At the PBEsol level, GaNTi₆ (space group R3̄) shows a lowest zone-center optical phonon frequency (negative if imaginary) of 102.3 cm-1.

According to MACE-MPA-0 (machine-learned potential), CoNiRu₂ (space group R3̄m) has a lowest zone-center optical phonon frequency (negative if imaginary) of 89.75 cm-1.

At the PBEsol level, Al₅Ni₄Ti (space group P4/mmm) shows a lowest zone-center optical phonon frequency (negative if imaginary) of 94.73 cm-1.

According to PET-OMat-S (machine-learned potential), BaCuGa₃ (space group I4mm) has a lowest zone-center optical phonon frequency (negative if imaginary) of 70.97 cm-1.